- TaNb2WTe8 (space group Imm2): r²SCAN+rVV10 electronic DOS at the Fermi energy 0.21 per eV per atom